Calculated properties

HSE06-D3(BJ)//r²SCAN+rVV10 predicts that tetraisopropoxohafnium adsorbed on a-HfO2 (6.7 OH/nm²) (2.39 nm² cell) (remark: not checked against measurements; one patch of a glass that a learned potential made) has an E_ads of the molecule (negative = bound) of -3.51 eV. rev-vdW-DF2//r²SCAN+rVV10 predicts that RuO4 adsorbed on a full inhibitor layer of butanoic acid (bound by nPrCOOH → C4H7O2* + ½ H2; 6.3 per nm²) on bare Ru(0001) (1.57 nm² cell) (remark: not checked against measurements; it binds more strongly between the inhibitors; the adsorbed precursor is ionized, so this holds only at about one per cell) has an E_ads of the molecule (negative = bound) of -0.72 eV.